First-principles data

2H-MoS$_{2}$, nearest-neighbor H$_{i}$–F$_{S}$ pair, 2H polytype, at the measured lattice, charge 0, Cs symmetry, local vibrational mode: the 2nd highest of 3
functional: RPBE
harmonic wavenumber: 779 cm-1

the gas-phase dissociation Te(SiMe3)⁻ → Te⁻ + SiMe3
functional: ωB97M-V//ωB97X-D3(BJ)
remark: not checked against measurements
dissociation energy at 0 K: 3.19 eV

vtms adsorbed on Cu(111), vtms: vinyltrimethylsilane, SiC5H12
functional: r2SCAN+rVV10//rev-vdW-DF2
remark: the same calculation in rev-vdW-DF2 missed its lab check
adsorption energy (negative if bound): -0.90 eV
formation energy (against CH4(g), SiH4(g) and H2(g)): 2.57 eV

cubic CeO$_{2}$ [Fm-3m], cubic fluorite, shear plane (001), shear direction [110], all other σ$_{ij}$ = 0
functional: HSE06 on r2SCAN geometries
remark: past the first instability in r2SCAN; on a coarse k-mesh that may miss the band edges
band gap (at r2SCAN's highest stress): 3.81 eV

C [Fd-3m], interstitial B, charge +1, no free-carrier scattering, 1e20 defects/cm³
functional: r2SCAN + T-matrix and Boltzmann transport
remark: this method missed its lab check on dopants that give free carriers
mean phonon-defect scattering rate (4 THz): 3.8 ns⁻¹
mean phonon-defect scattering rate (6 THz): 39 ns⁻¹
mean phonon-defect scattering rate (8 THz): 270 ns⁻¹
mean phonon-defect scattering rate (12 THz): 230 ns⁻¹
mean phonon-defect scattering rate (16 THz): 180 ns⁻¹
mean phonon-defect scattering rate (24 THz): 110 ns⁻¹

thermal ALD of Ru on Ru(0001) from Ru(cymene)(tmm), then HCOOH, doses: 10 Pa for 2 s then 100 Pa for 10 s, with 5 s purges, cymene: p-cymene, tmm: trimethylenemethane
functional: a mean-field microkinetic model on rev-vdW-DF2 (worse than guessing on published processes)
remark: this model missed its lab check; the model has no sink for the precursor's carbon, so any that stays limits growth; no growth of Ru, with solid C favoured; that may be false, as this functional puts deposition too far uphill; not yet steady
net Ru growth per cycle (100 °C): 0.00 atoms/nm²

gas-phase dissociative electron attachment e⁻ + HfCl(OMe) → HfCl⁻ + OCH3
functional: ωB97M-V//ωB97X-D3(BJ)
remark: not checked against measurements; the spin-orbit correction may lower a closed shell slightly too much
thermochemical threshold energy at 0 K: 4.99 eV

(Y,Si):HfO$_{2}$, tetragonal P42/nmc, 12.5% Y plus 6.25% Si cation-site substitution with compensating vacancies on 3.12% of O sites, fully relaxed, single Hf$_{26}$Y$_{4}$Si$_{2}$O$_{62}$ SQS
functional: DFT (r2SCAN)
remark: not checked against measurements; the tetragonal cell is distorted, and is tetragonal only on average; the cell is held, and may deform if free
mean optical permittivity: 4.49

MoI$_{4}$(g) + 3 SiH$_{3}$N(CH$_{3}$)$_{2}$(g) → MoSi$_{2}$(s) + SiI$_{4}$(g) + 3 CH$_{3}$NCH$_{2}$(g) + 6 H$_{2}$(g)
functional: optB88-vdW//rev-vdW-DF2
remark: this method missed its lab check, putting depositions too far uphill
electronic reaction energy: 1.57 eV
reaction free energy with each gas at 1 bar (200 °C): -2.34 eV
reaction free energy with each gas at 1 bar (300 °C): -3.01 eV
reaction free energy with each gas at 1 bar (400 °C): -3.69 eV

an isolated pair of neutral H and Sn atoms, lowest electronic state found, positive if the Sn end is positive
functional: scalar-relativistic r2SCAN
dipole moment (0.25 Å apart): 0.09 D
dipole moment (0.3 Å apart): 0.10 D
dipole moment (0.35 Å apart): 0.10 D
dipole moment (0.4 Å apart): 0.09 D
dipole moment (0.45 Å apart): 0.05 D
dipole moment (0.5 Å apart): 0.01 D

the reaction cyclo[CH(SiCl3)CHCHCHCH]* → (Cp)* + SiCl3* on Si-terminated IrSi(011) (axes b < a < c)
functional: RPBE//rev-vdW-DF2
remark: not checked against measurements
reaction energy (each species adsorbed separately): -0.30 eV

orthorhombic NbIr [Pmma]
functional: RPBE
remark: not checked against measurements; the lattice has imaginary phonons at 295 K in one or more functionals
Fermi surface area summed over both spins: 36.3 Å⁻²
mean Fermi velocity: 5.04 ×10⁵ m/s
density of states at the Fermi level: 0.818 states/(eV atom)

one Co atom on suspended graphene with a C mono-vacancy under 4% tensile biaxial strain
functional: RPBE on r2SCAN+rVV10 geometries
remark: not checked against measurements; leaving the opening costs more
barrier to pass through the sheet from where it lands: 1.57 eV

Pca2_1 HfO$_{2}$ (010) slab in vacuum (4 cation layers), polar axis along c, in-plane lattice parameters relaxed, areas refer to the as-cut cell, clean surfaces
functional: HSE06 on r2SCAN+rVV10 geometries
remark: this method missed its lab check; the k-mesh can miss a band edge
ionisation energy (from the bulk band edge, mean of both faces): 8.75 eV

short-circuited SrRuO$_{3}$/PbTiO$_{3}$/SrRuO$_{3}$ (001) capacitor with a tetragonal P4mm film and RuO$_{2}$-terminated electrodes, PbO-terminated film of 13 cation planes, cubic perovskite SrRuO$_{3}$ electrodes coherently strained to the film, sharp interfaces, monodomain
functional: TASK on r2SCAN+rVV10 geometries
remark: the same calculation in r2SCAN+rVV10 missed its lab check; a band edge is near the Fermi level in r2SCAN+rVV10, so carriers may spill into the film; includes any change in the interface's bonding
change in the electron barrier on polarization switching (pointing away from the electrode minus toward it): 1.20 eV

H loss from cyclo[CCCH$_{2}$CH$_{2}$CCCH$_{2}$CH]* to the surface, giving cyclo[CCCH$_{2}$CHCCCHCH$_{2}$]* + H*, on Ir(211)
functional: harmonic transition-state theory on optB88-vdW//rev-vdW-DF2
remark: the same calculation in rev-vdW-DF2 missed its lab check on barriers
log10 of the forward rate constant in s⁻¹ (200 °C): 5.0
log10 of the forward rate constant in s⁻¹ (300 °C): 6.4
log10 of the forward rate constant in s⁻¹ (400 °C): 7.4
log10 of the backward rate constant in s⁻¹ (300 °C, per site at unit coverages): 4.2

clean C54-TiSi$_{2}$(001), surface Si atom (bonded to Si and 4 Ti, and to O and Mo of the adsorbate; 0.1 Å below the adsorbate-free surface's top heavy atom) beside intact adsorbed MoO2Cl2, surface concentration Γ = 0.64 nm⁻²
functional: RPBE ΔSCF on r2SCAN+rVV10 geometries
remark: its lab check passed, but had no case like this; the thin slab distorts; the surface is metastable, as it has a lower form; partly dissociated, with a bond stretched by over 18%; at best metastable, as a reacted form is lower
core-level Si 2p3/2 binding energy (from the Fermi level, calibrated to one measured line): 99.59 eV
core-level Si 2p3/2 binding-energy shift (relative to the substrate's own line): 0.51 eV

aqueous cleavage of the Ge-F bond of Ge(OH)3-F by H2O2 (keeping its O-O bond), 3 additional explicit water molecules, 1 M etchant, associative mechanism
functional: r2SCAN-D4/SMD//B3LYP-D4
remark: this method missed its lab check
Gibbs energy barrier at 25 °C (largest rise from the reactants or any minimum reached first): 41.2 kJ/mol
log10 of the Eyring rate per bond in s⁻¹ (25 °C, 1 mol/L of etchant): 5.6

Y/Nb-codoped ZrO$_{2}$ in the antipolar Pbca phase, 6.25 cation% Y and 6.25 cation% Nb, film constrained in plane to the (001) net of the polar phase, biaxially strained by -2%, own lowest-energy orientation, alloy modeled by one Zr$_{28}$Y$_{2}$Nb$_{2}$O$_{64}$ SQS
functional: DFT (PBEsol)
remark: not checked against measurements
shortest edge of the pseudocubic cell: 4.957 Å
middle edge of the pseudocubic cell: 5.156 Å
longest edge of the pseudocubic cell: 5.256 Å

MoOCl$_{4}$ on unpassivated NiSi(010) in Pnma notation (short axis = b), non-dissociative adsorption, θ = 0.89 nm⁻²
functional: r2SCAN+rVV10
remark: the thin slab distorts; the surface is metastable, as it has a lower form; at best metastable, as a reacted form is lower in r2SCAN+rVV10
shortest bond from adsorbate Mo to surface Ni: 2.76 Å
shortest bond from adsorbate Mo to surface Si: 2.54 Å
shortest bond from adsorbate Cl to surface Si: 2.19 Å
shortest bond from adsorbate Cl to surface Ni: 2.23 Å
shortest bond from adsorbate O to surface Si: 1.67 Å
largest change in Mo-Cl bond length on adsorption: 0.359 Å

amorphous Ga$_{2}$O$_{3}$, Ga atom (bonded to 5 O; 3.44 Å from the defect) at interstitial H (charge +1; as a hydroxyl; nearest metals Ga at 2.5 Å, Ga at 2.6 Å, Ga at 2.6 Å, Ga at 3.2 Å and Ga at 3.3 Å)
functional: LAK on r2SCAN geometries
remark: such values missed their lab check; a learned potential made the glass
quadrupole coupling C_Q of ⁷¹Ga: -20.7 MHz

NiO$_{2}$⁻(g) → NiO⁻(g) + O(g)
functional: ωB97M-V//ωB97X-D3(BJ)
remark: not checked against measurements; unsure, as CCSD(T) disagrees; a ground state's spin is unsure
dissociation energy at 0 K: 4.80 eV

wurtzite AlN with compensating vacancies on 4.17% of the cation sites and compensating vacancies on 4.17% of the N sites, stress-free, Al46N46 cell, lowest unconstrained path found for polarization reversal in 48 formula units
functional: r2SCAN+rVV10
volume per cation site (at the transition state): 21.40 Å³
c/a ratio (at the transition state): 1.617
calculated band gap (at the transition state): 2.64 eV

gaseous VCl4⁺, cation of: vanadium tetrachloride
functional: ωB97M-V//ωB97X-D3(BJ)
ground-state spin multiplicity: 1

CH3 adsorbed on N-terminated ε-TaN(10-11)
functional: detailed balance with unit sticking on r2SCAN+rVV10//rev-vdW-DF2
remark: the same calculation in rev-vdW-DF2 missed its lab check on binding energies
log10 of the desorption rate constant in s⁻¹ (200 °C): -12.2
log10 of the desorption rate constant in s⁻¹ (300 °C): -7.4
log10 of the desorption rate constant in s⁻¹ (400 °C): -4.0

c-Ge (Fd-3m) at a substitutional Si doping level of 3.4×10²⁰ cm⁻³ (atomic fraction 0.781%), periodic dopants in the neutral charge state, undoped r2SCAN lattice vectors, spin-orbit effects omitted, bottom of the conduction band taken at L
functional: HSE06 on r2SCAN geometries
remark: not checked against measurements
number of free carriers per dopant in the host's bands: 0.00
calculated gap between the doped cell's filled and empty bands (at the sampled k-points): 0.709 eV

gas-phase ion-pair formation e⁻ + IrCp(CO)(OH2) → IrCp(CO)⁻ + H2O⁺ + e⁻
functional: ωB97M-V//ωB97X-D3(BJ)
remark: not checked against measurements
thermochemical threshold energy at 0 K: 11.79 eV

gaseous TiF2(NH2)⁺, singlet, cation of: amidodifluorotitanium
functional: ωB97X-D3(BJ)
zero-point energy: 0.828 eV
lowest harmonic wavenumber: 73 cm-1
highest harmonic wavenumber: 3569 cm-1

hydroxylated anatase TiO$_{2}$(001) with 4.7 singly coordinated OH per nm², after adsorbing 1.6 HF per nm², surface unit cell of 1.28 nm²
functional: HSE06//r2SCAN+rVV10
remark: a rebuilt layer, which a real surface needn't reach
highest occupied level of the slab's upper half (relative to vacuum): -8.40 eV
lowest unoccupied level of the slab's upper half (relative to vacuum): -4.45 eV

alpha-quartz SiO$_{2}$ [P3$_{2}$21], Au$_{Si}$ defect, charge -2, spin 1/2, about C1 symmetry, nucleus: O with 1 Si at 1.57 Å and 1 Au at 1.97 Å, 1.97 Å from the atom with the most spin, the lower in isotropic coupling's size of 2 such
functional: r2SCAN on HSE06 geometries
remark: in a test radical the isotropic part was over 25% off the all-electron value
isotropic ¹⁷O hyperfine coupling a: -11.5 MHz
axial ¹⁷O hyperfine coupling b (A∥ = a + 2b): -10.2 MHz

the gas-phase dissociative electron attachment e⁻ + SnFI3 → SnFI2 + I⁻
functional: r2SCAN-D4//ωB97X-D3(BJ)
remark: not checked against measurements
thermochemical threshold energy at 0 K: -0.77 eV

an isolated pair of neutral Ca and Ta atoms, lowest electronic state found, classical scattering by the repulsive part of the potential, Ta striking Ca at rest, by laboratory energy
functional: scalar-relativistic r2SCAN
remark: not checked against measurements
nuclear stopping cross section (at 551 eV): 692 eV Å²
nuclear stopping cross section (at 1654 eV): 1290 eV Å²
nuclear stopping cross section (at 5515 eV): 2360 eV Å²
nuclear stopping cross section (at 16545 eV): 3700 eV Å²